- IrSi (iridium monosilicide) [Pnma], Ni diffusing by the vacancy mechanism, Ir-site species + V_Ir pair, cell setting with b < a < c: PBEsol on r²SCAN geometries (remark: the same calculation in r2SCAN missed its lab check; an upper bound) diffusion activation energy at constant vacancy concentration 3.03 eV
- CuAl2 (copper dialuminide) [I4/mcm], Os diffusing by the vacancy mechanism, Al-site substitutional–vacancy pair, vacancy also on the Al site: optB86b-vdW on r²SCAN geometries (remark: the same calculation in r2SCAN missed its lab check) diffusion activation energy at constant vacancy concentration 0.78 eV